[transition-state theory on rev-vdW-DF2//r²SCAN+rVV10] hydroxylated m-HfO2(-111) (2.3 terminal OH/nm², 2.3 bridging OH/nm²), reaction C4H9S* + H* → BuSH at a full inhibitor layer of butanethiol (bound by BuSH + OH* → C4H9S* + H2O; 3.8 per nm²), 1.31 nm² cell (remark: r2SCAN+rVV10 missed its lab check on layers' densities and losses; the loss may only thin the layer; the saddle may be that of another motion): log10 of the site-normalized net reaction rate in s⁻¹ at 150 °C, with competing channels neglected = -0.2, log10 of the site-normalized net reaction rate in s⁻¹ at 250 °C, with competing channels neglected = 3.4, log10 of the site-normalized net reaction rate in s⁻¹ at 350 °C, with competing channels neglected = 5.8, log10 of the site-normalized net reaction rate in s⁻¹ at 450 °C, with competing channels neglected = 7.4
[transition-state theory on rev-vdW-DF2//r²SCAN+rVV10] clean copper (111) surface, reaction RuO4 → RuO4* (between the inhibitors) at a full inhibitor layer of butyltrihydroxysilane (bound by Si(nBu)(OH)3 → SiC4H11O3* + ½ H2; 5.4 per nm²), less one molecule per cell,, 1.48 nm² cell, gas at 10 Pa (remark: not checked against measurements; from a constrained structure, not a true saddle; the inhibitors move aside, over an unknown barrier; the reference layer relaxed to a lower form; the top may be a constrained point on the way into the layer; with estimated vibrations): log10 of the site-normalized net reaction rate in s⁻¹ at 150 °C, with competing channels neglected = -1.2, log10 of the site-normalized net reaction rate in s⁻¹ at 250 °C, with competing channels neglected = -2.6, log10 of the site-normalized net reaction rate in s⁻¹ at 350 °C, with competing channels neglected = -4.1
[transition-state theory on optB88-vdW//r²SCAN+rVV10] clean TiN(100), reaction RuO4 → RuO3* + O* at a full inhibitor layer of iodoethane (bound by EtI → C2H5* + I*; 1.7 per nm²), less one molecule per cell,, 1.78 nm² cell, gas at 10 Pa (remark: not checked against measurements; from a constrained structure, not a true saddle; its electronic state is in doubt; no saddle was found; other bonds change too; with estimated vibrations): log10 of the site-normalized net reaction rate in s⁻¹ at 150 °C, with competing channels neglected = 4.3, log10 of the site-normalized net reaction rate in s⁻¹ at 250 °C, with competing channels neglected = 4.3, log10 of the site-normalized net reaction rate in s⁻¹ at 350 °C, with competing channels neglected = 4.2
[transition-state theory on HSE06-D3(BJ)//r²SCAN+rVV10] amorphous SiO2 surface with an OH density of 4.1 nm⁻², reaction O-H* + NiCp2 → O-Ni(C5H5)* + CpH (NiCp2 = bis(cyclopentadienyl)nickel) at a full inhibitor layer of (dimethylamino)trimethylsilane (bound by SiMe3(NMe2) + H* → SiC3H9* + C2H7N; 2.8 per nm²), 1.45 nm² cell, gas at 10 Pa (remark: not checked against measurements; one patch of a glass that a learned potential made; the slab has a lower form; with estimated vibrations): log10 of the site-normalized net reaction rate in s⁻¹ at 150 °C, with competing channels neglected = -26.5, log10 of the site-normalized net reaction rate in s⁻¹ at 250 °C, with competing channels neglected = -21.4, log10 of the site-normalized net reaction rate in s⁻¹ at 350 °C, with competing channels neglected = -18.0
[transition-state theory on optB88-vdW//r²SCAN+rVV10] clean tungsten (110) surface, reaction Hf(NMe2)4 → C8H23HfN4* + H* (by C-H scission; Hf(NMe2)4 = tetrakis(dimethylamido)hafnium) at a full inhibitor layer of aniline (bound by aniline → C6H6N* + ½ H2; 2.7 per nm²), 1.48 nm² cell, gas at 10 Pa (remark: not checked against measurements; an unconfirmed saddle; assumes that the H is carried off; the inhibitors move aside, over an unknown barrier; with estimated vibrations): log10 of the site-normalized net reaction rate in s⁻¹ at 150 °C, with competing channels neglected = -7.0, log10 of the site-normalized net reaction rate in s⁻¹ at 250 °C, with competing channels neglected = -7.0, log10 of the site-normalized net reaction rate in s⁻¹ at 350 °C, with competing channels neglected = -6.9
[transition-state theory on r²SCAN+rVV10] hydroxylated (0001) face of hexagonal La2O3 at an areal OH density of 10.0 nm⁻², reaction O-H* + HfCl4 → O-HfCl3* + HCl at a full inhibitor layer of butanethiol (bound by BuSH + OH* → C4H9S* + H2O; 5.8 per nm²), less one molecule per cell,, 1.20 nm² cell, gas at 10 Pa (remark: not checked against measurements; from a constrained structure, not a true saddle; the separated products may be too high; the slab has a lower form; the surface has many forms, and lower ones may exist; the true top may be higher; with estimated vibrations): log10 of the site-normalized net reaction rate in s⁻¹ at 150 °C, with competing channels neglected = -0.4, log10 of the site-normalized net reaction rate in s⁻¹ at 250 °C, with competing channels neglected = -0.4, log10 of the site-normalized net reaction rate in s⁻¹ at 350 °C, with competing channels neglected = -0.4
[transition-state theory on r²SCAN+rVV10] clean ruthenium (0001) surface, reaction HfCp2Me2 → Hf(C5H5)Me2* + C5H5* (HfCp2Me2 = bis(cyclopentadienyl)dimethylhafnium) at a full inhibitor layer of acetic acid (bound by AcOH → C2H3O2* + ½ H2; 7.6 per nm²), 1.57 nm² cell, gas at 10 Pa (remark: not checked against measurements; a structure isn't fully relaxed; a surface atom is drawn up, over an unknown barrier; from a constrained structure, not a true saddle; the final products' energy is unknown; the inhibitors move aside, over an unknown barrier; the top may be a constrained point on the way into the layer; with estimated vibrations): log10 of the site-normalized net reaction rate in s⁻¹ at 150 °C, with competing channels neglected = -79.9, log10 of the site-normalized net reaction rate in s⁻¹ at 250 °C, with competing channels neglected = -65.3, log10 of the site-normalized net reaction rate in s⁻¹ at 350 °C, with competing channels neglected = -55.3
[transition-state theory on r²SCAN+rVV10] bare Mo(110), reaction Mo(MeCp)(CO)2(NO) → O* + C8H7MoNO2* (Mo(MeCp)(CO)2(NO) = dicarbonyl(methylcyclopentadienyl)(nitrosyl)molybdenum) at a full inhibitor layer of aniline (bound by aniline → C6H6N* + ½ H2; 2.6 per nm²), 1.54 nm² cell, gas at 10 Pa (remark: not checked against measurements; a spectator ligand has slipped on or left its metal; other bonds change too; the inhibitors move aside, over an unknown barrier; the product can fall back, so it assumes a further step that takes 1 s; with estimated vibrations): log10 of the site-normalized net reaction rate in s⁻¹ at 150 °C, with competing channels neglected = 1.3, log10 of the site-normalized net reaction rate in s⁻¹ at 250 °C, with competing channels neglected = -1.0, log10 of the site-normalized net reaction rate in s⁻¹ at 350 °C, with competing channels neglected = -3.7
[transition-state theory on optB88-vdW//r²SCAN+rVV10] amorphous Si3N4 with 4.3 NH2 and 4.3 NH per nm², reaction [C9H21NO3Si]H* + HfCl4 → [C9H21NO3Si]HfCl3* + HCl at a full inhibitor layer of (3-aminopropyl)triethoxysilane (bound by APTES → SiC9H22NO3* + H*; 1.7 per nm²), 1.16 nm² cell, gas at 10 Pa (remark: not checked against measurements; from a constrained structure, not a true saddle; its edge-sharing tetrahedra may be unusually reactive; one patch of a glass that a learned potential made; the products lie above the transition state; the reference layer relaxed to a lower form; the slab has a lower form; with estimated vibrations): log10 of the site-normalized net reaction rate in s⁻¹ at 150 °C, with competing channels neglected = -6.4, log10 of the site-normalized net reaction rate in s⁻¹ at 250 °C, with competing channels neglected = -2.5, log10 of the site-normalized net reaction rate in s⁻¹ at 350 °C, with competing channels neglected = 0.0